Simulation summary

vanadium aluminum indium carbide (V4AlInC2) (P-3m1, No. 164), 2:2 superlattice
functional: PET-MAD-S 1.6 (machine-learned potential)
bulk elastic modulus: 147 GPa

stannite Cu2CdGeSe4 (I-42m, No. 121)
functional: HSE06
lattice constant a: 5.792 Å
cell length c: 11.15 Å
ρ: 5.575 g/cm³
average nearest-neighbor distance: 2.435 Å
average distance d_avg from Se to the 4 nearest atoms: 2.482 Å
experiment: a = 5.748, c = 11.053 Å (α, stannite type), density = 5.45 g/cm³ (α, stannite type)